First-principles data

[r2SCAN meta-GGA] monoclinic HfO2, fluorine interstitial, total spin moment of 1 μB in the 0 charge state and 0 μB in the -1 charge state, with a metastable structure in the -1 charge state (remark: the host also self-traps holes; from an extrapolated curve; such barriers missed their lab check, and real ones can be far lower): classical activation energy for hole capture at charge -1, from the CC diagram = 0.02 eV, Marcus activation energy for hole capture by the defect in charge state -1 = 0.04 eV